Formula; Symmetry; Case; Theory; Remark; Calculated VBM–CBM gap [eV]
SrYAu2Zn2; P-3m1; -; HSEsol; -; 0.00
ordered Ga0.5Al0.5As0.5Sb0.5 (010); Cm; 13.3 Å film; LDA; -; 0.00
Ti4C2AsP (11-20); P-6m2; 4.7 Å film; HSE06; -; 0.00
InGeTe2 (11-20); R-3m; 4.3 Å film; r²SCAN; -; 0.00
Ga3In3SSe5; Cm; -; HISS; -; 1.92
Pt5Ge (110); C2/m; 8.9 Å film; BEEF-vdW; -; 0.00
Sc2SiTe (10-10); R-3m; 6.8 Å film; HSE06; -; 0.00
ordered GdNi4Si0.5Ge0.5; Immm; -; PBEsol+SOC; -; 0.00
beta-U2N3; -; -; HISS; -; 0.00
ordered GaP0.75Sb0.25 (100); I-42m; 8.4 Å film; HSE06; doubtful: the cells may differ in a second way, such as a distortion that only some of them made, so their differences needn't come from the stated change; 0.24
PdRu2Hf3; -; film with its surfaces parallel to the (101) planes, about 12 Å thick ({310} on the underlying cubic axes), with Fe for the outermost Ru; HSE06; -; 0.00
Ga2In4SbP5; C2; -; HSE06; -; 1.09